Computed values

According to HSE06, Cl on O's site in monoclinic ZrO2 [P21/c] (charge +2, spin 1/2, on the O site with 3 Zr at a mean 2.09 Å, about C1 symmetry, nucleus: Zr with 7 O at 2.06 to 2.30 Å and 1 Cl at 2.95 Å, 2.19 Å from the atom with the most spin) (remark: this charge is never the stable one; the isotropic part is numerically unsure by about 3 MHz; the isotropic part lacks core polarization) has an isotropic component of the ⁹¹Zr hyperfine tensor of 7.45 MHz.
At the r²SCAN level, an NbOI2-type monolayer of NbOCl2 (at +4% strain along the metal-oxygen chain axis with the other axis held, in a form with no polar shift, on the polar form's lattice) (remark: not checked against measurements) shows an energy relative to the polar phase of 427.28 meV per 8-atom cell.